According to MACE-MPA-0 (machine-learned potential), TaNb3C4 in Imm2 has a shear modulus (Hill average) of 83.94 GPa, a Young's modulus (Hill average) of 231.7 GPa, a Poisson's ratio (Hill average) of 0.380, a longitudinal speed of sound in a polycrystal of 6.956 km/s, a transverse speed of sound in a polycrystal of 3.060 km/s and an elastic Debye temperature of 452.3 K.
At the MACE-MPA-0 (machine-learned potential) level, ScCu2InO4 in C2/m shows a shear modulus (Hill average) of 34.54 GPa, a Young's modulus (Hill average) of 94.44 GPa, a Poisson's ratio (Hill average) of 0.367, a longitudinal speed of sound in a polycrystal of 5.573 km/s, a transverse speed of sound in a polycrystal of 2.554 km/s and an elastic Debye temperature of 357.6 K.
At the MACE-MPA-0 (machine-learned potential) level, Cu2ZnHfSe4 in I-4 shows a shear modulus (Hill average) of 15.64 GPa, a Young's modulus (Hill average) of 42.99 GPa, an elastic constant C11 of 74.64 GPa, an elastic constant C12 of 48.96 GPa, an elastic constant C13 of 49.05 GPa and an elastic constant C33 of 70.52 GPa.
At the PET-OMAD-S (machine-learned potential) level, R8 silicon in R-3 shows a shear modulus (Hill average) of 41.56 GPa, a Young's modulus (Hill average) of 106.7 GPa, an energy relative to the diamond structure of 116.8 meV/atom, a Poisson's ratio (Hill average) of 0.284, a Vickers hardness (empirical estimate) of 6.276 GPa and a longitudinal speed of sound in a polycrystal of 7.217 km/s. In experiments on Si (Fd-3m), the shear modulus is 65 GPa (single crystal, approximate), the Young's modulus is 161 GPa (polycrystal, polysilicon), the Poisson's ratio is 0.28 (298 K), the Knoop hardness is 1100 kgf/mm² (298 K) and the longitudinal speed of sound is 9050 m/s (average value).
According to MACE-MPA-0 (machine-learned potential), TiTaNbRu9 in P4mm has a shear modulus (Hill average) of 93.07 GPa, a Young's modulus (Hill average) of 247.9 GPa, an elastic constant C11 of 334.4 GPa, an elastic constant C12 of 202.1 GPa, an elastic constant C13 of 203.5 GPa and an elastic constant C33 of 325.8 GPa.
According to PET-OMat-S (machine-learned potential), GeSn3O8 in P-4m2 has a shear modulus (Hill average) of 51.07 GPa, a Young's modulus (Hill average) of 136.9 GPa, a Poisson's ratio (Hill average) of 0.340, a longitudinal speed of sound in a polycrystal of 6.053 km/s, a transverse speed of sound in a polycrystal of 2.981 km/s and an elastic Debye temperature of 419.5 K.
According to MACE-MPA-0 (machine-learned potential), Cs6AuCuO2 in P-6m2 has a shear modulus (Hill average) of 6.57 GPa, a Young's modulus (Hill average) of 16.66 GPa, an elastic constant C11 of 21.51 GPa, an elastic constant C12 of 7.52 GPa, an elastic constant C13 of 5.61 GPa and an elastic constant C33 of 26.86 GPa.
According to MACE-MPA-0 (machine-learned potential), Mn2Ni4MgGa in R-3m has a shear modulus (Hill average) of 43.37 GPa, a Young's modulus (Hill average) of 117.8 GPa, an elastic constant C11 of 254.4 GPa, an elastic constant C12 of 101.0 GPa, an elastic constant C13 of 66.14 GPa and an elastic constant C33 of 270.4 GPa.
At the GFN1-xTB (tight binding) level, Ge3Si in P-6m2 shows a shear modulus (Hill average) of 34.37 GPa, a Young's modulus (Hill average) of 89.08 GPa, an elastic constant C11 of 120.3 GPa, an elastic constant C12 of 53.96 GPa, an elastic constant C13 of 42.16 GPa and an elastic constant C33 of 136.9 GPa.
According to MACE-MPA-0 (machine-learned potential), La2LuScO6 in Pm has a shear modulus (Hill average) of 40.11 GPa, a Young's modulus (Hill average) of 104.0 GPa, a Poisson's ratio (Hill average) of 0.296, a longitudinal speed of sound in a polycrystal of 4.824 km/s, a transverse speed of sound in a polycrystal of 2.595 km/s and an elastic Debye temperature of 338.5 K.
At the PET-OMat-S (machine-learned potential) level, Cd4Te3Se in R3m shows a shear modulus (Hill average) of 14.02 GPa, a Young's modulus (Hill average) of 37.47 GPa, an elastic constant C11 of 58.95 GPa, an elastic constant C12 of 30.52 GPa, an elastic constant C13 of 26.31 GPa and an elastic constant C33 of 59.44 GPa.
According to PBE+D3(BJ), BiSbSe3 in R3m has a shear modulus (Hill average) of 25.38 GPa, a Young's modulus (Hill average) of 63.00 GPa, an elastic constant C11 of 90.04 GPa, an elastic constant C12 of 24.51 GPa, an elastic constant C13 of 25.70 GPa and an elastic constant C33 of 48.37 GPa.
At the MEAM (force field) level, MnFe2 in Cmme shows a shear modulus (Hill average) of 69.54 GPa and a Young's modulus (Hill average) of 182.3 GPa.
According to PET-OMat-S (machine-learned potential), Ni3Ru in R-3m has a shear modulus (Hill average) of 101.6 GPa, a Young's modulus (Hill average) of 263.7 GPa, an elastic constant C11 of 381.4 GPa, an elastic constant C12 of 159.5 GPa, an elastic constant C13 of 125.2 GPa and an elastic constant C33 of 378.8 GPa.
At the SevenNet-0 (machine-learned potential) level, Ga4Al2P3As3 in P-4m2 shows a shear modulus (Hill average) of 31.81 GPa, a Young's modulus (Hill average) of 83.25 GPa, an elastic constant C11 of 116.7 GPa, an elastic constant C12 of 39.82 GPa, an elastic constant C13 of 57.18 GPa and an elastic constant C33 of 111.7 GPa.
At the PET-OMat-S+D3(BJ) (machine-learned potential) level, ordered GaP0.8As0.2 in Imm2 shows a shear modulus (Hill average) of 48.10 GPa and a Young's modulus (Hill average) of 119.7 GPa.
According to Stillinger-Weber (force field), CdZn2Te3 in P3m1 has a shear modulus (Hill average) of 20.58 GPa, a Young's modulus (Hill average) of 54.26 GPa, an elastic constant C11 of 84.87 GPa, an elastic constant C12 of 37.83 GPa, an elastic constant C13 of 32.15 GPa and an elastic constant C33 of 75.57 GPa.
At the SevenNet-l3i5 (machine-learned potential) level, wurtzite indium phosphide in P6_3mc shows a shear modulus (Hill average) of 35.39 GPa, a Young's modulus (Hill average) of 88.80 GPa, an elastic constant C11 of 111.9 GPa, an elastic constant C12 of 37.53 GPa, an elastic constant C13 of 33.63 GPa and an elastic constant C33 of 109.3 GPa. When InP (F-43m) is measured, the shear modulus is 34 GPa and the Young's modulus is 86 GPa.
At the PBEsol level, ordered In0.75Ga0.25Sb in Cm (remark: doubtful) shows a shear modulus (Hill average) of 20.30 GPa, a Young's modulus (Hill average) of 52.85 GPa, a Poisson's ratio (Hill average) of 0.302, a Vickers hardness (empirical estimate) of 3.065 GPa, a longitudinal speed of sound in a polycrystal of 3.556 km/s and a transverse speed of sound in a polycrystal of 1.894 km/s.
According to MACE-MPA-0 (machine-learned potential), MgSn5O6 in Cm has a shear modulus (Hill average) of 12.98 GPa, a Young's modulus (Hill average) of 35.17 GPa, a Poisson's ratio (Hill average) of 0.355, a longitudinal speed of sound in a polycrystal of 3.312 km/s, a transverse speed of sound in a polycrystal of 1.569 km/s and an elastic Debye temperature of 197.9 K.
According to PET-OMat-S (machine-learned potential), YSc2In2N5 in R3m has a shear modulus (Hill average) of 94.86 GPa, a Young's modulus (Hill average) of 239.9 GPa, an elastic constant C11 of 332.1 GPa, an elastic constant C12 of 106.4 GPa, an elastic constant C13 of 83.93 GPa and an elastic constant C33 of 318.1 GPa.
According to PET-OMat-S (machine-learned potential), SnWO5 in Cc has a shear modulus (Hill average) of 56.93 GPa, a Young's modulus (Hill average) of 138.9 GPa, a Poisson's ratio (Hill average) of 0.220, a longitudinal speed of sound in a polycrystal of 4.701 km/s, a transverse speed of sound in a polycrystal of 2.816 km/s and an elastic Debye temperature of 398.2 K.
According to LDA, CsCl-type ruthenium monosilicide has a shear modulus (Hill average) of 120.5 GPa, a Young's modulus (Hill average) of 317.2 GPa, an elastic constant C11 of 555.8 GPa, an elastic constant C12 of 154.5 GPa, an elastic constant C44 of 84.51 GPa and a Poisson's ratio (Hill average) of 0.317.
According to PBEsol, HfSnS4 in P21/m has a shear modulus (Hill average) of 24.29 GPa and a Young's modulus (Hill average) of 64.39 GPa.